Computed values

bare TiN(100), reaction Mo(CO)6 → Mo(CO)5* + CO* at a full inhibitor layer of 1-hexyne (bound by BuCCH → C6H9* + ½ H2; 5.6 per nm²), 1.78 nm² cell, gas at 10 Pa / transition-state theory on r2SCAN+rVV10 (remark: not checked against measurements; from a constrained structure, not a true saddle; the inhibitors move aside, over an unknown barrier; with estimated vibrations) / log10 of the reactive uptake coefficient at 250 °C -41.0
amorphous HfO2 with 6.7 OH/nm², reaction [CH3S]* + HfCl4 → Cl* + [CH3S]HfCl3 at a full inhibitor layer of methanethiol (bound by MeSH + OH* → CH3S* + H2O; 3.3 per nm²), less one molecule per cell,, 1.19 nm² cell / rev-vdW-DF2//r2SCAN+rVV10 (remark: not checked against measurements; from a constrained structure, not a true saddle; one patch of a glass that a learned potential made; the true top may be higher) / ETS relative to the separated reactants -0.63 eV